{"formula": "wolframite-type manganese molybdate", "xc": "revPBE+D3", "remark": "D3 may have made this false", "spin moment of Mn [μB]": 3.75}
{"formula": "Mn₃Ta₂O₈", "sg": "I4₁/a, #88", "xc": "PBEsol", "spin moment of Mn [μB]": 4.01}